Computed values

transition-state theory on r2SCAN+rVV10 (no better than guessing on published processes) predicts that the initial uptake of bis(ethylcyclopentadienyl)ruthenium after the inhibitor 3-hexyne (100 Pa; a full layer wherever it stays) on bare Co(0001) versus methylated amorphous SiO2 (a model of SiOCH), with 2.8 Si-CH3 and 1.4 OH per nm² (precursor at 10 Pa) (remark: this method missed its lab check on sticking probabilities; first steps on ideal surfaces, not a film's selectivity; one patch of a glass that a learned potential made; the limits are for a further step that takes 1 s or no time; the slab may have a lower form; this approach missed its lab check on selectivity; uptake on Co(0001) is rough; uptake on SiOCH may be too high) has a lower limit of log_10[R_uptake(Co(0001))/R_uptake(SiOCH)] at 150 °C of -3.0 and an upper bound on log10 of the uptake-rate ratio, Co(0001) to SiOCH, at 150 °C of 1.0.